According to r²SCAN, a N interstitial defect in TbNiGa4 (space group Cmcm, No. 63) (remark: 4f moments left out) has a binding energy of one added N atom of -0.21 eV, a volume that one added N atom takes up of 12.9 Å³ and a change of the cell's net moment with one N atom added of 0.00 μB.
At the r²SCAN level, a N interstitial defect in V4GaC3 (space group P63/mmc, No. 194) shows a binding energy of one added N atom of -0.62 eV, a volume that one added N atom takes up of 4.1 Å³ and a change of the cell's net moment with one N atom added of 0.00 μB.
At the r²SCAN level, a N interstitial defect in SrZnO2 (space group Pnma, No. 62) shows a binding energy of one added N atom of -3.36 eV, a volume that one added N atom takes up of 10.8 Å³ and a change of the cell's net moment with one N atom added of 1 μB.
At the r²SCAN level, a N interstitial defect in CdO (space group Fm-3m, No. 225) shows a binding energy of one added N atom of -4.27 eV, a volume that one added N atom takes up of 15.5 Å³ and a change of the cell's net moment with one N atom added of 1.44 μB.
According to r²SCAN, a N interstitial defect in Ti5TaC3 (space group C2/m, No. 12) has a binding energy of one added N atom of 2.90 eV, a volume that one added N atom takes up of 1.0 Å³ and a change of the cell's net moment with one N atom added of 0.00 μB.
At the r²SCAN level, interstitial N in Ta3AlC2 (space group P63/mmc) shows a binding energy of one added N atom of 1.35 eV, a volume that one added N atom takes up of 3.4 Å³ and a change of the cell's net moment with one N atom added of 0.00 μB.
At the r²SCAN level, a N interstitial defect in Sc4SiS3 (space group I4/mmm, No. 139) shows a binding energy of one added N atom of 0.17 eV, a volume that one added N atom takes up of 9.7 Å³ and a change of the cell's net moment with one N atom added of 0.00 μB.
At the r²SCAN level, a N interstitial defect in ordered TiGe1.5Si0.5 (space group Pmma, No. 51) shows a binding energy of one added N atom of -1.20 eV, a volume that one added N atom takes up of 12.0 Å³ and a change of the cell's net moment with one N atom added of 0.00 μB.
At the PBEsol level, a N interstitial defect in Ta4GaC3 (space group P63/mmc, No. 194) shows a binding energy of one added N atom of 0.45 eV, a volume that one added N atom takes up of 3.1 Å³ and a change of the cell's net moment with one N atom added of 0.00 μB.
At the r2SCAN+rVV10 level, a N interstitial defect in RbIr2Sb2 (space group I4/mmm, No. 139) shows a binding energy of one added N atom of -1.32 eV, a volume that one added N atom takes up of -3.7 Å³ and a change of the cell's net moment with one N atom added of 0.00 μB.
At the r²SCAN level, a N interstitial defect in Sc2CuGa8 (space group P4/mmm, No. 123) shows a binding energy of one added N atom of -0.30 eV, a volume that one added N atom takes up of 12.2 Å³ and a change of the cell's net moment with one N atom added of 0.00 μB.
According to r²SCAN, a N interstitial defect in ordered Ta0.5Nb0.5VNi (space group Amm2, No. 38) has a binding energy of one added N atom of 1.45 eV, a volume that one added N atom takes up of 4.5 Å³ and a change of the cell's net moment with one N atom added of 0.00 μB.